Computed values

At the r2SCAN level, the (100) surface of CaPd2GaGe (P4/nmm) (4.2 Å film) shows a density of states within about 0.2 eV of the Fermi level of 0.516 states/eV per atom. According to r2SCAN+rVV10, the (110) facet of V<sub>2</sub>TaNb<sub>2</sub>C<sub>5</sub> (C2/m) (slab thickness = 11.6 Å) has a density of states within about 0.2 eV of the Fermi level of 0.407 states/eV per atom. According to HSE06, the (010) facet of Zr<sub>2</sub>Ta<sub>3</sub>Ge<sub>4</sub> (P2<sub>1</sub>/c) (slab thickness = 10.4 Å) has a density of states within about 0.2 eV of the Fermi level of 0.318 states/eV per atom. At the r2SCAN+rVV10 level, the (10-11) facet of Pt<sub>6</sub>Zn<sub>8</sub>Al (R-3) (slab thickness = 11.7 Å) shows a density of states within about 0.2 eV of the Fermi level of 0.342 states/eV per atom. At the HSE06 level, a slab cut parallel to the (001) plane of ScZnIn<sub>2</sub> (~7 Å thick ({0001} of the parent hexagonal lattice), outermost In replaced by Mg) shows a density of states within about 0.2 eV of the Fermi level of 0.530 states/eV per atom. According to vdW-DF-cx, the (110) facet of MgLa<sub>2</sub>Al (P4/mmm) (slab thickness = 10.7 Å) (remark: doubtful: the cells may differ in a second way, such as a distortion that only some of them made, so their differences needn't come from the stated change) has a density of states within about 0.2 eV of the Fermi level of 1.226 states/eV per atom. According to rVV10, RhNi3 (Pm-3m) has a density of states within about 0.2 eV of the Fermi level of 1.718 states/eV per atom, a mean Fermi velocity of 2.348 10⁵ m/s, a spin polarisation near the Fermi level of -51.98 %, a largest spin moment on one atom of 0.733 μB, a magnetocrystalline anisotropy (positive for an easy axis) of 0.000 meV/atom and a magnetocrystalline anisotropy per volume (positive for an easy axis) of 0.000 MJ/m³. According to HSE06, the (100) facet of MoAl<sub>4</sub> (I4/m) (slab thickness = 6.5 Å) has a density of states within about 0.2 eV of the Fermi level of 0.392 states/eV per atom. According to HISS, the (110) surface of Nb3IrPt2 (P4/mmm) (7.9 Å film) has a density of states within about 0.2 eV of the Fermi level of 0.709 states/eV per atom. At the r2SCAN-L level, a two-dimensional structure of Nb<sub>2</sub>Se (P4/nmm) (number of layers: 2) shows a density of states within about 0.2 eV of the Fermi level of 0.625 states/eV per atom. According to r2SCAN, a slab cut parallel to the (010) plane of AlCu (around 8 Å in thickness, indices relative to the ordered structure's axes, outermost Al exchanged for In) has a density of states within about 0.2 eV of the Fermi level of 0.400 states/eV per atom. At the HSE03 level, the (11-20) facet of ordered Hf<sub>2</sub>CSi<sub>0.5</sub>Ge<sub>0.5</sub> (P-6m2) (slab thickness = 8.1 Å) shows a density of states within about 0.2 eV of the Fermi level of 0.420 states/eV per atom.